Computed values

Q: What does MACE-MPA-0 (machine-learned potential) give for monoclinic Co7Ge3 (C2/m, no. 12)?
A: The atomic volume is 11.5 Å3/atom.

Q: What does GAM give for orthorhombic Fe4CoNi3Pt4 (Imm2, no. 44) (remark: doubtful: it includes the strain energy of another functional's geometry)?
A: The mixing energy relative to FeCoPt and FeNiPt in the P63/mmc structure is -0.279 meV/atom.

Q: What does PBEsol+DMFT give for monoclinic Ni5S7O (Cm, no. 8)?
A: The calculated energy gap is 0.00 eV.

Q: What does HSE06 give for the (11-20) face of rhombohedral Ti3Ru4Zn (R-3m, no. 166) (8.6 Å thick) (remark: doubtful: it includes the strain energy of another functional's geometry)?
A: The surface formation energy is 2.62 J m⁻².